Simulation summary

MgZn2BeTe4 [I-4] was studied in r²SCAN+rVV10, where its density equals 5.03 g/cm³, its energy above competing phases equals 28 meV/atom and its cohesive energy equals 3.00 eV/atom. Within DFT (r2SCAN), monoclinic O5OsSr2 [C2/c, No. 15] is found to have a density of 5.72 g/cm³, an energy above competing phases of 53 meV/atom and a cohesive energy of 5.46 eV/atom. LuCoSi [P4/nmm] was studied in DFT (r2SCAN), where its density equals 8.96 g/cm³ and its states at Fermi level equals 0.49 per eV per atom. Within DFT (r2SCAN), monoclinic NiOsS4 [P21/c, No. 14] is found to have a density of 6.89 g/cm³, an energy above competing phases of 15 meV/atom and a cohesive energy of 4.55 eV/atom.